Calculated properties

r²SCAN gives Co₂Ag₃Cu₃ (C2/m) a density of states within about 0.4 eV of the Fermi energy of 0.452 states/eV per atom, a spin polarization ratio near the Fermi energy of -42.18 % and a largest local magnetic moment (spin contribution) of 2.028 μ_B.
r²SCAN gives neutral Rh on the Ir site (next to 9 Ir and 3 Rh) in Ir₄Rh (R3̄m) (35-atom host supercell) an avg. 1NN radial relaxation around the defect (+ outward, − inward) of 0.004 Å and a maximum displacement of a host atom from its unrelaxed position of 0.007 Å.
mBJ gives CsTlO₂ (C2/m) (remark: doubtful) a hole effective mass (harmonic mean over directions) of 1.299 m₀.
HISS predicts that a thin film exposing the (110) face of Ti₄IrCu (t ≈ 8 Å, outermost Cu atoms replaced with Au) has a net magnetic moment μ of 0.23 μB per atom.
PBEsol gives hcp Al a density of states within about 0.4 eV of the Fermi energy of 0.403 states/eV per atom.
HSE06 gives Ni₃Si₄ (R3̄m) a density of states within about 0.4 eV of the Fermi energy of 0.241 states/eV per atom.
GAM gives a neutral Hf vacancy in a sheet of HfPtSe₂Te₂ (36-atom host supercell) a work function φ of 4.95 eV.
r²SCAN predicts that a neutral Yb vacancy in AlB2-type YbB₂ (54-atom host supercell) (remark: doubtful: the average over energy may be far from the value at the Fermi level itself, and can even change the other way) has a density of states within about 0.4 eV of the Fermi energy of 3.022 states/eV per atom.
PBEsol gives SiGeC2 (Pmn21) a longitudinal sound velocity v_l (polycrystalline) of 9.065 km s⁻¹, a v_t (polycrystal) of 5.461 km s⁻¹ and an elastic Debye temperature θ_D of 793.7 K.
HSE06 predicts that Ge₂MnTe₄ (R3̄m) has a largest local magnetic moment (spin contribution) of 4.303 μ_B.
PBEsol predicts that the (110) surface of RuCuAl3 (I4mm) (6.6 Å film) (remark: doubtful) has a density of states within about 0.2 eV of the Fermi energy of 0.394 states/eV per atom.
PBEsol gives a Cu atom occupying a Pd lattice site in Zr₂Pd₂InSb (I4̄2d) (site fraction 1/8) a substitution energy E_sub of 1.56 eV.
r2SCAN+SOC predicts that Sc3Ir6Al2Ga19 (C2) (close pair) has a density of states within about 0.4 eV of the Fermi energy of 0.390 states/eV per atom.
r2SCAN+SOC gives a Pb atom occupying a Si lattice site in CsCl-type RuSi (Pm3̄m) (site fraction 1/16) a substitution energy E_sub of 4.07 eV.
HSE06 gives a B2 ScCo(110) slab (10.9 Å thick film) a work function φ of 4.24 eV.
r2SCAN+D4 predicts that a neutral S vacancy (site 5 of 6) in Cd4Zn3S6Se (R3m) (42-atom cell) has a computed maximum bandgap in the neighbourhood of the Fermi energy of 1.161 eV and a computed energy gap between occupied and unoccupied states of 1.161 eV.
r2SCAN+D3(BJ) predicts that a Na atom occupying a Zr lattice site in ZrRu₃C (Pm3̄m) (site fraction 1/8) has a substitution energy E_sub of 3.58 eV.
BEEF-vdW predicts that TiTaCN (R3m) has a density of states within about 0.2 eV of the Fermi energy of 0.346 states/eV per atom and an average v_F of 6.411 10⁵ m/s.
r²SCAN predicts that a Cu atom occupying a Co lattice site in CoAl₅ (I4/mcm) (site fraction 1/4) has a substitution energy E_sub of 1.17 eV.
PBEsol predicts that Al₇P₄As₃ (R3) has a C33 of 155.2 GPa, a C44 of 37.95 GPa, a highest phonon frequency at q = 0 for the cell used in the calculation of 425.3 1/cm, a VRH Poisson's ratio of 0.273, a H_V (empirical estimate) of 6.487 GPa and a longitudinal sound velocity v_l (polycrystalline) of 6.811 km s⁻¹.
r²SCAN gives Ag₂GeS₃ (Cm) a lattice parameter along the a axis of 7.041 Å, a b lattice parameter of 11.82 Å and a lattice constant c of 6.450 Å.
SevenNet-l3i5 (machine-learned potential) gives a TaCu₂Al(110) slab (P4mm) (4.0 Å thick film) a γ_surf of 1.67 J m-2.
HSE06 gives a neutral Zr vacancy (next to 6 N) in Hf₃Zr₂C₂N₃ (Cm) (30-atom supercell, referenced to the pure elements) (remark: doubtful: it includes the strain energy of another functional's geometry) a ΔE_f of 3.35 eV.
HSE06 gives a PtCu₂(001) slab (I4₁/amd) (22.3 Å thick film) a computed E_g of 0.00 eV.
PBEsol gives V₂WGe₆ (C222) a volume per atom of 14.5 Å³ per atom.
vdW-DF3-opt2 gives Ba₂AuSe (Cmcm) (remark: doubtful: it includes the strain energy of another functional's geometry) a heat of formation of -1.39 eV/atom.
HSE03 gives a nanosheet of Co₂AsTe₂ (P6₃/mmc) (4-layer slab) a density of states within about 0.2 eV of the Fermi energy of 0.210 states/eV per atom.
PBEsol predicts that Cs₂AsP₂ (C2/m) has a hole effective mass (harmonic mean over directions) of 0.642 m₀ and a highest phonon frequency at q = 0 for the cell used in the calculation of 493.4 1/cm.
r2SCAN+rVV10 gives the (100) surface of LaRuNiGa2 (P4/nmm) (6.5 Å film) a work function φ of 3.98 eV.
r²SCAN gives Mo substituting for Ti in L12 TiPt3 (Pm-3m) (1 in 8) a density of states within about 0.4 eV of the Fermi energy of 0.625 states/eV per atom, a spin polarization ratio near the Fermi energy of 25.81 %, a total magnetic moment per cell of 2.88 μ_B and a largest local magnetic moment (spin contribution) of 1.733 μ_B.
PET-MAD-S 1.6 (machine-learned potential) predicts that the (101) surface of V5S4 (I4/m) (8.8 Å film) has a γ_surf of 1.60 J m-2.
PET-MAD-S 1.6 (machine-learned potential) gives a MgY₃Pd₂CuAl₂(110) slab (Amm2) (3.8 Å thick film) a γ_surf of 1.42 J m-2.